DFT-r2SCAN gives GaBiO3 [R3c, rhombohedral] an electronic part of the relative permittivity at the r²SCAN level of 5.51. DFT-r2SCAN predicts that LaLi6As3 [P31m, trigonal] has a heat of formation of -0.97 eV atom⁻¹.